CoNiInSb (Pmma), under biaxial strain of -1.5% in the (100) plane by PBEsol+SOC -> density of states within about 0.2 eV of the Fermi level 0.785 states/eV per atom, largest spin moment on one atom 0.468 μB, largest orbital moment on one atom, in size 0.040 μB
Ba4Pt2AuZn (P-6m2) by vdW-DF3-opt1 (remark: doubtful: the average over energy may be far from the value at the Fermi level itself, and can even change the other way) -> density of states within about 0.2 eV of the Fermi level 0.748 states/eV per atom
Co5Ni3 (I-4m2) by rev-vdW-DF2 -> density of states within about 0.2 eV of the Fermi level 1.023 states/eV per atom, spin polarisation near the Fermi level -69.23 %, largest spin moment on one atom 1.647 μB
NiPt2Cu3 (Pmmm) by PBEsol -> density of states within about 0.2 eV of the Fermi level 0.841 states/eV per atom, spin polarisation near the Fermi level -32.98 %, largest spin moment on one atom 0.613 μB
TiMo7 (Cmmm) by PBEsol -> density of states within about 0.2 eV of the Fermi level 0.698 states/eV per atom
MgIrNiIn (F-43m) by PBEsol -> density of states within about 0.2 eV of the Fermi level 0.478 states/eV per atom, mean Fermi velocity 5.097 10⁵ m/s
Mo2CrMn (Fm-3m) by SCAN+rVV10 -> density of states within about 0.2 eV of the Fermi level 0.883 states/eV per atom, mean Fermi velocity 3.523 10⁵ m/s
SrCu2O3 (Cmmm), +3.6% shear deformation between [001] and [010] by vdW-DF -> density of states within about 0.2 eV of the Fermi level 0.315 states/eV per atom
Na3Zn (Fm-3m) by r2SCAN -> density of states within about 0.2 eV of the Fermi level 0.429 states/eV per atom, mean Fermi velocity 8.225 10⁵ m/s, shear modulus (Hill average) 4.13 GPa, Young's modulus (Hill average) 11.24 GPa, elastic constant C11 14.63 GPa, elastic constant C12 12.70 GPa
Ba2MnNbO6 (Fm-3m) by r2SCAN+SOC (remark: not the ground state) -> density of states within about 0.2 eV of the Fermi level 0.172 states/eV per atom, largest spin moment on one atom 3.727 μB, largest orbital moment on one atom, in size 0.013 μB
Nb2RhCu3Al2 (P3m1) by r2SCAN -> density of states within about 0.2 eV of the Fermi level 0.441 states/eV per atom
MgCd2Sn2Te5 (R-3m) by mBEEF -> density of states within about 0.2 eV of the Fermi level 0.119 states/eV per atom
Cr3Pd4 (I4/mmm) by r2SCAN (remark: doubtful) -> density of states within about 0.2 eV of the Fermi level 1.276 states/eV per atom
KHgBr3 (Pm-3m) by PBEsol -> density of states within about 0.2 eV of the Fermi level 0.170 states/eV per atom, shear modulus (Hill average) 8.24 GPa, Young's modulus (Hill average) 22.57 GPa, elastic constant C11 46.38 GPa, elastic constant C12 20.23 GPa, elastic constant C44 5.99 GPa
Cu2CoPbSe4 (I-42m) by PBEsol -> density of states within about 0.2 eV of the Fermi level 0.652 states/eV per atom, spin polarisation near the Fermi level -13.97 %, largest spin moment on one atom 1.568 μB
LaRu2FeO6 (R3), (0001)-plane biaxial strain: +2.4%, cell clamped out of plane by r2SCAN -> density of states within about 0.2 eV of the Fermi level 0.441 states/eV per atom, spin polarisation near the Fermi level -99.85 %, largest spin moment on one atom 3.935 μB, energy relative to the unstrained cell 18.82 meV/atom, mean in-plane stress, positive in tension 10.56 GPa
Pt5CuP (P4/mmm) by LDA (VWN) -> density of states within about 0.2 eV of the Fermi level 0.790 states/eV per atom
GdAuAl4Ge2 (R-3m) by r2SCAN -> density of states within about 0.2 eV of the Fermi level 0.192 states/eV per atom, spin polarisation near the Fermi level 5.38 %, largest spin moment on one atom 7.136 μB
ScSb (Pm-3m) by r2SCAN -> density of states within about 0.2 eV of the Fermi level 1.001 states/eV per atom, mean Fermi velocity 3.193 10⁵ m/s
YCo2Si2 (I4/mmm), at 10 GPa by PBEsol -> density of states within about 0.2 eV of the Fermi level 0.521 states/eV per atom
GeRhF6 (R-3) by BEEF-vdW -> density of states within about 0.2 eV of the Fermi level 0.467 states/eV per atom, spin polarisation near the Fermi level 100 %, largest spin moment on one atom 0.834 μB
Mn2Nb2Cr3Ru (Pmmm) by PBEsol (remark: doubtful) -> density of states within about 0.2 eV of the Fermi level 0.684 states/eV per atom, spin polarisation near the Fermi level 47.44 %, shear modulus (Hill average) 100.9 GPa, Young's modulus (Hill average) 257.4 GPa, largest spin moment on one atom 2.909 μB, Poisson's ratio (Hill average) 0.275
Sc3Ru2Ga (P4/mmm) by LDA -> density of states within about 0.2 eV of the Fermi level 0.511 states/eV per atom
HfZrTaS6 (P3m1) by r2SCAN+D3(BJ) -> density of states within about 0.2 eV of the Fermi level 0.283 states/eV per atom
CaYSeS (R3m) by HSE06 -> density of states within about 0.2 eV of the Fermi level 0.296 states/eV per atom, mean Fermi velocity 7.160 10⁵ m/s
AlB2-type USi2, (10-10)-plane biaxial strain: +3%, cell clamped out of plane by WC -> density of states within about 0.2 eV of the Fermi level 1.857 states/eV per atom, mean Fermi velocity 1.654 10⁵ m/s, spin polarisation near the Fermi level 49.30 %, largest spin moment on one atom 1.483 μB
Ru2Mo2Si3Ge (P4mm), keeping the Co2Mo2Si3Ge lattice by HSE06 (remark: doubtful) -> density of states within about 0.2 eV of the Fermi level 0.566 states/eV per atom
Zr3GeAs (Cmcm) by HSE06 -> density of states within about 0.2 eV of the Fermi level 0.502 states/eV per atom, shear modulus (Hill average) 45.05 GPa, Young's modulus (Hill average) 120.2 GPa, Poisson's ratio (Hill average) 0.334, longitudinal speed of sound in a polycrystal 5.202 km/s, transverse speed of sound in a polycrystal 2.599 km/s
VCo2 (Immm) by BEEF-vdW -> density of states within about 0.2 eV of the Fermi level 1.480 states/eV per atom, mean Fermi velocity 2.365 10⁵ m/s, spin polarisation near the Fermi level -38.04 %, largest spin moment on one atom 1.016 μB
ZrS (P4/nmm), under biaxial strain of -3% in the (110) plane by LDA -> density of states within about 0.2 eV of the Fermi level 0.661 states/eV per atom, mean Fermi velocity 4.859 10⁵ m/s
Sc5In4Ge (P4/mmm), under biaxial strain of +3% in the (110) plane by LDA -> density of states within about 0.2 eV of the Fermi level 1.147 states/eV per atom
VFe3 (I4/mmm) by mBEEF (remark: doubtful) -> density of states within about 0.2 eV of the Fermi level 0.481 states/eV per atom, mean Fermi velocity 4.253 10⁵ m/s, spin polarisation near the Fermi level -46.04 %, largest spin moment on one atom 2.671 μB